Computed values

Task: estimate the HSE06 result for Br4 O1 W1 in I4, no. 79.
Answer: calculated band gap 1.8 eV

Q: What does r2SCAN give for Co1 Ir1 Mn2 Si2 Ti2 in P-4m2, no. 115?
A: The volume is 12 Å³ per atom.

Task: estimate the r2SCAN result for Y3Ag in Immm.
Answer: resistivity times mean free path along worst axis 20.4 ×10⁻¹⁶ Ω m²

Task: estimate the r²SCAN+rVV10 result for C22H20B2F8N4 in P-1, no. 2.
Answer: energy above hull 171 meV/atom, cohesive energy 5.16 eV/atom and density 1.65 g/cm³

Q: What does r²SCAN+rVV10 give for Cl9 S1 Sb1 in C2/m, no. 12?
A: The electron mass (along b) is 0.61 m_e, the electron mass (at 2° from c) is 0.80 m_e and the electron mass (at 2° from the normal to the bc plane) is 1.2 m_e.

Q: What does r2SCAN give for Ir1 Ni1 Sn2 in Pmma, no. 51?
A: The width of hyperbolic range is 0.00 eV and the mean interband ε2 from 800 to 2500 nm is 32.

Task: estimate the r2SCAN result for In5 Mg6 Zn1 in P2/m, no. 10.
Answer: permittivity at 633 nm (ε1) -26 and permittivity at 633 nm (ε2) 36

Task: estimate the r2SCAN result for Au2 Cu3 Mn1 in Fddd, no. 70.
Answer: volume 14 Å³ per atom

Q: What does r2SCAN give for Al1 Co2 La2 in Cmmm, no. 65?
A: The states at the Fermi level per eV per atom of its element (La 5d) is 0.43, the states at the Fermi level per eV per atom of its element (La 4f) is 0.079, the states at the Fermi level per eV per atom of its element (Co 3d) is 0.31 and the states at the Fermi level per eV per atom of its element (Al 3p) is 0.52.

Q: What does r2SCAN give for Pd6 Sc1 Te1 in P4/mmm, no. 123?
A: The shear modulus is 49.9 GPa, the Young's modulus is 135 GPa, the Poisson ratio is 0.35, the density is 10.4 g/cm³, the hydrostatic bulk modulus is 149 GPa and the universal anisotropy index is 0.20.

Task: estimate the r2SCAN result for LiB6C in Amm2.
Answer: electrons per atom (filled shells, B 2p) 2.4, band centre from the valence band top (filled shells, B 2p) -4.68 eV, electrons per atom (filled shells, C 2p) 3.2 and band centre from the valence band top (filled shells, C 2p) -4.32 eV

Q: What does r2SCAN give for Al3 Ge2 Sr3 in Cmcm, no. 63?
A: The absorption of a small sphere in water (400 to 700 nm) is 15 μm²/μm³ and the absorption of a small sphere in water (700 to 1350 nm) is 5.8 μm²/μm³.